Formula  Case  Functional  Remark  Core-level In 3d binding-energy shift (relative to its element's mean in the defect-free film) [eV]
non-crystalline In-Zn oxide of metal composition In:Zn = 5:1  In atom (neighbours O at 2.02, 2.19, 2.28, 2.30 and 2.64 Å; H at 1.83 Å; nearest metal In at 3.17 Å; 1.83 Å from the defect) at interstitial H (charge -1; as H on metal; nearest metals In at 1.8 Å, In at 2.3 Å, In at 2.4 Å, In at 3.6 Å and In at 3.7 Å)  r²SCAN ΔSCF  not checked against measurements; a learned potential made the glass; usually not the lowest form at this charge; includes a lasting rearrangement of the glass; without the cell's charged background, about 0.2 eV higher per unit of positive charge  0.30